DFT results

| Crystal | System | Method | Remark | Result |
|---|---|---|---|---|
| a-SiO$_{2}$ (4.1 Si-CH$_{3}$/nm²) | etch step (*O)3Si(CH3) + H2O(g) → (*O)2Si(CH3)(OH) + *OH (H2O breaking the Si-O back bond), reaction site: Si, initial bonds to O: 1.62, 1.64 and 1.67 Å, to C: 1.85 Å, bond broken: 1.62 Å, cell area: 1.45 nm² | HSE06-D3(BJ)//r2SCAN+rVV10 | not checked against measurements; may include the release of crowding strain; one patch of a glass that a learned potential made; one site of one small amorphous model | energy of the product state with respect to the non-interacting reactants 0.32 eV |
| CCCHCCHO(ads) → CCCHCCO(ads) + H(ads) on the Cu(111) surface | - | RPBE//rev-vdW-DF2 | not checked against measurements | ΔE$_{r}$ (each adsorbed species calculated separately) 0.35 eV |
| reaction Mo((CH3)3CN)2Cl2* → Mo((CH3)3CN)Cl2* + (CH3)3CN* on Mo(110) | - | optB88-vdW//rev-vdW-DF2 | this method puts whole depositions too far uphill; a bond is so stretched that an adsorbate may be little more than its pieces | ΔE$_{r}$ (each adsorbed species calculated separately) -0.44 eV |
| the reaction Ru(acac)(CO)2* → Ru(acac)(CO)* + CO* on Ru(10-11) | acac: acetylacetonate | optB88-vdW//rev-vdW-DF2 | this method puts whole depositions too far uphill | ΔE$_{r}$ (each adsorbed species calculated separately) -0.27 eV |
| reaction Rh(EtCp)(CO)2* → Rh(cyclo[C(CHCH3)CHCHCHCH])(CO)2* + H* on Rh(111) | - | rev-vdW-DF2 | this method puts whole depositions too far uphill; a ligand is bound by another atom than usual | ΔE$_{r}$ (each adsorbed species calculated separately) -0.81 eV |